| formula | space group | case | theory | remark | result | measured |
|---|---|---|---|---|---|---|
| BaCoRhGe2(100) surface | I-4m2, no. 119 | 4.1 Å thick film | PBEsol+DMFT | - | largest lasting moment of a d shell in the paramagnet 0.440 μB; largest instantaneous moment of a d shell 1.453 μB; mass enhancement of the quasiparticles 1.332 | - |
| TlCdCrCl6 | P312, no. 149 | - | DFT-PBEsol | - | bulk modulus 22 GPa | - |
| TiSn2S2Se4 | C2/m, no. 12 | - | HSE06+D3 | - | mean spacing of the layers 6.216 Å | - |
| ScBi2AlO6 | P21/c, no. 14 | substitutional Si impurity at the Bi site (SiBi), substitution level 1/8 | MACE-MPA-0 (machine-learned potential) | - | substitution energy -2.57 eV | - |
| Fe3Co | P4/nmm, no. 129 | - | DFT-r2SCAN | - | net moment 2.49 μB per atom | Fe3Co (phase not stated): saturation moment per atom = 2.5 μB (approximate peak value of Fe-Co alloys near this composition) |
| Ti5ZnSb2(101) surface | I4/mcm, no. 140 | 6.9 Å thick film | DFT-HSE06 | - | work function 3.71 eV | - |
| laitakarite (Bi4Se3) | R-3m | V substituting for Bi (3-fold site), 1 in 16 | rVV10 | doubtful | substitution energy 2.16 eV | - |
| Nb2Ni9Cu | P4/mmm, no. 123 | substitutional Au impurity at the Cu site (AuCu), substitution level 1/4 | rMS-RPBEl | - | density of states within about 0.4 eV of the Fermi level 0.651 states/eV per atom | - |
| MoVSe4 | Pm, no. 6 | atomically thin sheet, 1 ML | rev-vdW-DF2 | - | energy of formation -0.60 eV per atom | - |
| La3Au3Sb4 | I-43d, no. 220 | substitutional Bi impurity at the Sb site (BiSb), substitution level 1/16 | DFT-HSE06 | - | lattice constant a 10.18 Å; mean distance from the doped site to its 3 nearest neighbours 2.917 Å; change in volume per atom 0.341 % | - |
| Bi2Sb2S3Se3 | Pmc21 | sheet, 1 layer | rev-vdW-DF2 | doubtful | ionization potential 5.74 eV | - |
| LaBS3(100) surface | P21/m, no. 11 | 5.0 Å thick film | HISS | - | ionization potential 6.71 eV | - |
| Pb4Sn2Se5Te | P3m1, no. 156 | substitutional Sb impurity at the Pb site (SbPb) (site 1 of 4), substitution level 1/12 | DFT-r2SCAN | - | substitution energy 1.63 eV | - |
| CrFe2Pd8 | C2/m, no. 12 | - | PET-OMat-S (machine-learned potential) | not the ground state | lowest optical phonon at the zone centre (negative if imaginary) 78.06 cm⁻¹ | - |
| PbO2 (lead dioxide) | - | (110)-cut slab, ca. 9 Å thick, outermost oxygen exchanged for selenium | DFT-HSE06 | - | ionization potential 7.09 eV | - |
| MgZn2S2Te | P3m1, no. 156 | neutral antisite Mg on the Zn sublattice (MgZn) (next to 1 S and 3 Te), 54-atom host supercell | LC-ωPBE | - | theoretical widest gap near the Fermi level 6.288 eV; theoretical gap between filled and empty levels 6.288 eV | - |